Simulation summary

compound, space group, functional, result
La2Ir4AsP3, P-4m2, r2SCAN, 5d-projected electron count per La site in the occupied bands 2.4; E_F-referenced center of mass of the occupied La 5d partial DOS -3.23 eV; 4f-projected electron count per La site in the occupied bands 0.2; E_F-referenced center of mass of the occupied La 4f partial DOS -2.15 eV; 5d-projected electron count per Ir site in the occupied bands 7.8; E_F-referenced center of mass of the occupied Ir 5d partial DOS -3.54 eV
InMg₄, I4/m, r2SCAN, computed band gap E_g 0.00 eV
Hf2PbC, P63/mmc, r2SCAN, mean interband ε″ (800–2500 nm) 24
Heusler Cu2ZrAl, Fm-3m, r2SCAN, imaginary part of the interband dielectric function at 0.5 eV 0.44; imaginary part of the interband dielectric function at 0.75 eV 3.3; imaginary part of the interband dielectric function at 1 eV 8.3; imaginary part of the interband dielectric function at 1.25 eV 14; imaginary part of the interband dielectric function at 1.5 eV 18; imaginary part of the interband dielectric function at 2 eV 16